With r²SCAN+rVV10, we obtain for one CH4 molecule in glassy GeSe2 (static, min.-energy site, 1 cell, d(center–nearest atom) = 1.9 Å in pristine glass, min. contact d(H···Se) = 2.99 Å) (remark: a learned potential made the glass; counted from a lower form of the glass) an overall charge on the molecule by Bader partitioning of -0.03 e, an internuclear distance of the longest bond in the molecule of 1.093 Å, a maximum host-atom displacement of 2.05 Å and a deformation energy of the glass of 0.02 eV.
Calculations on SrF2 (space group Fm-3m) (fluorite-type structure, in tension along [111], other stresses relaxed) with RPBE yield a true tensile stress σ at ε = 1% of 0.59 GPa, a true tensile stress σ at ε = 2.5% of 1.40 GPa, a true tensile stress σ at ε = 5% of 2.47 GPa, a true tensile stress σ at ε = 7.5% of 3.21 GPa, a true tensile stress σ at ε = 10% of 3.59 GPa and a true tensile stress σ at ε = 12.5% of 3.72 GPa.
Calculations on an O atom (bonded to 1 In, 1 Ga and 1 Zn at 1.83 to 2.10 Å) in amorphous In-Ga-Zn oxide (In:Ga:Zn = 2:3:1) (defect-free, quenched sample 5) with r2SCAN (remark: such values missed their lab check; a learned potential made the glass) yield a C_Q(¹⁷O) of 4.68 MHz and an EFG asymmetry parameter η of 0.85.
With RPBE//rev-vdW-DF2, we obtain for loss of one O atom from adsorbed MoOBr4 to the surface, forming MoBr4* and O*, on Si-terminated Mo5Si3(110) (remark: the barrier may be far too high, as the path may not begin at the reactant's lowest pose) an intrinsic activation energy of the surface step, from the adsorbed reactant of 0.82 eV and a transition-state energy relative to the gas-phase reactant of -1.01 eV.
With r²SCAN on HSE06 geometries, we obtain for a Ru-for-Al substitution (Ru(Al)) in α-alumina (q = 0, S = 1/2, approximately C3 symmetry) a sum of Al atomic spin populations of 0.01 electrons, a sum of O atomic spin populations of 0.18 electrons and a sum of Ru atomic spin populations of 0.81 electrons.
Calculations on Os diffusion via vacancies in Al1 N2 Ti1 (space group I4_1/amd) (ordered alloy, substitutional on the N site, paired with a N vacancy) with r2SCAN (remark: not checked against measurements) yield a solute–vacancy binding enthalpy at 0 K (positive when the pair is bound) of 1.41 eV.
With rev-vdW-DF2, we obtain for an ordered monolayer of the carboxylic acid C11H5F17O2 (R-COOH → RCOO* + H*, R = 1H,1H,2H,2H-perfluorodecyl, H* on a surface anion) on uncovered (0001) surface of the hexagonal phase of La2O3 (molecular coverage 2.99 nm⁻², 2 per periodic cell) (remark: includes a rearrangement of the surface) a number of gauche torsions along the tails, Ng of 1 per cell, a mean number of adsorbate–substrate bonds of 4 per molecule and a mean bond length between adsorbate O and surface La of 2.82 Å.
Calculations on B–O scission by HF(aq) + H3O⁺(aq) in borosilicate glass modeled as the BF2–OSi(OH)3 cluster (explicit solvation by 3 extra waters, 1 molar etchant in preassociated form, associative channel) with LC-ωPBE-D3(BJ)/SMD//B3LYP-D4 (remark: this method missed its lab check; rough, as its top isn't a saddle) yield a log10 of the Eyring rate constant per bond (s⁻¹) at 25 °C and 1 M preassociated etchant of 1.1.